DFT results

With HSE, we obtain for Si3Ge2Sn in I-4m2 a calculated widest gap near the Fermi level of 0.793 eV and a calculated gap between filled and empty levels of 0.793 eV.
Calculations on Pb substituting for Al (site 2 of 2) in Fe4Al3Ge in P4/mmm (1 in 12) with r²SCAN (remark: doubtful: it relaxed to a cell whose proportions differ from the given one's by over 8%) yield a density of states within about 0.4 eV of the Fermi level of 0.651 states/eV per atom, a spin polarisation near the Fermi level of -35.68 %, a net spin moment of the cell of 19.52 μB and a largest spin moment on one atom of 2.631 μB.
Calculations on the (001) surface of Al2VO5 in Cmcm (14.3 Å film) with HSE yield an ionization energy of 7.4 eV.
Calculations on Hf10MoGe5 in Pm, no. 6 (middle pair) with r²SCAN (remark: doubtful) yield an interaction energy of the pair (negative for attraction) of 0.219 eV.
Calculations on the (100) surface of Mo2Rh2Pt5 in C2/m, no. 12 (8.2 Å film) with GGA-PBEsol yield a surface energy of 2.5 J/m2.
Calculations on RbCdSbBr3Cl3 in P1 with GGA-PBEsol yield a bulk modulus of 13 GPa.
Calculations on the (100) surface of Cs2NbCl4I2 in I4/mmm, no. 139 (3.9 Å film) with optB88-vdW yield a density of states within about 0.2 eV of the Fermi level of 1.599 states/eV per atom.
Calculations on an In_{Hf} center in RaSrHfSnO6 in F-43m, no. 216 (1 in 4) with HSE (remark: doubtful: the moment doesn't fit the electron count, so bands are partly filled on this k-mesh) yield a calculated widest gap near the Fermi level of 4.613 eV, a calculated gap between filled and empty levels of 0.000 eV, a net spin moment of the cell of 0.500 μB and a largest spin moment on one atom of 0.064 μB.
Calculations on the (100) surface of Hg2SnSiAs4 in I-4 (15.0 Å film) with r²SCAN yield an ionization energy of 4.9 eV.
Calculations on a (110) film of TiNbMnRu (about 9 Å thick) with r²SCAN yield a density of states within about 0.2 eV of the Fermi level of 0.693 states/eV per atom.
With r2SCAN+D3(BJ)-ATM, we obtain for a neutral C vacancy in Al2CO in P-4m2 (32-atom cell, from the pure elements) a defect formation energy of 3.1 eV.
Calculations on the (001) surface of RhAu8 in I4/mmm (4.1 Å film) with HSE yield a calculated band gap of 0.0 eV.
With r²SCAN, we obtain for a (100) film of ScMnSi (about 8 Å thick (on the ordered crystal's own axes), with Cr for the outermost Mn) a density of states within about 0.2 eV of the Fermi level of 0.655 states/eV per atom, a spin polarisation near the Fermi level of 18.85 % and a largest spin moment on one atom of 3.125 μB.
Calculations on the (001) surface of La2GaN3 in C2/c, no. 15 (5.9 Å film) with LDA yield an electron affinity of 2.7 eV.
Calculations on the (001) surface of Ta5Mo2 in C2/m, no. 12 (14.3 Å film) with r²SCAN yield a mean distance to the nearest neighbour of 2.703 Å, a distance between the film's outermost nuclei of 13.04 Å and a shortest distance between two atoms of 2.580 Å.
Calculations on FeBi2 in I4/mcm with HSE12 yield a density of states within about 0.2 eV of the Fermi level of 0.368 states/eV per atom, a spin polarisation near the Fermi level of 1.10 % and a largest spin moment on one atom of 3.172 μB.